DFT results

Compound, Symmetry, Functional, net magnetization [μ_B/atom]
LaZnSn, P63/mmc, r²SCAN+rVV10, 0.00